RbNCO (space group R3m) by optB88-vdW => softest optical mode frequency at q = 0 (negative if unstable) 134.7 cm^-1
rutile vanadium dioxide (space group P42/mnm, no. 136), ↑↑↓↓ spin order by r2SCAN => electronic DOS in a window of about ±0.4 eV centered on the Fermi energy 0.605 states/eV per atom, largest single-site spin moment (m_max) 0.964 μB, E − E(FM start) 92.11 meV per V atom
tetragonal Co1 Cu3 (space group P4/nmm, no. 129) by SevenNet-0 (machine-learned potential) => shear modulus (VRH average) 37.08 GPa, E_VRH 102.9 GPa, elastic tensor component C11 225.0 GPa, elastic tensor component C12 107.8 GPa, elastic tensor component C13 135.1 GPa, elastic tensor component C33 171.3 GPa
Li2LaRuO6 (space group Fm-3m) by MACE-MPA-0 (machine-learned potential) => average volume per atom 15.0 Å³ per atom
cubic B1 Co6 Ta2 (space group Fm-3m, no. 225), ferromagnetic order by PBEsol => formation energy -0.36 eV/atom
Mg5Pd4Pt (space group P4/mmm), +3.38% shear strain between [100] and [001] by N12-SX => calculated Eg 0.00 eV
V8CrW (space group C2/m) by MACE-MPA-0 (machine-learned potential) => average volume per atom 13.4 Å³ per atom
Ta5Fe (space group P4/mmm) by r2SCAN => unit-cell edge length a 3.205 Å, length of lattice vector c 9.872 Å, density 15.72 g/cm3, average nearest-neighbor distance 2.775 Å